Calculated properties

Task: estimate the HSE06-D3//r2SCAN+rVV10 result for MgCp2 adsorbed on bare amorphous InGaZnO4 (coverage 0.86 per nm², intact) (remark: not checked against measurements; partly dissociated, with a bond stretched by over 18%; one small patch, and a learned potential made the glass; at best metastable, as a reacted form is lower in r2SCAN+rVV10).
Answer: energy of adsorption, negative when adsorption is favorable -2.70 eV